| Formula | Space group | System | Method | Remark | Highest optical phonon frequency at Γ [1/cm] |
|---|---|---|---|---|---|
| InGeGaTe3 | I4mm | +1% biaxial strain in the (100) plane | r2SCAN meta-GGA | without LO-TO splitting | 158 |
| MoCd$_4$ | Im-3m, cubic | - | DFT (PBEsol) | without LO-TO splitting | 229 |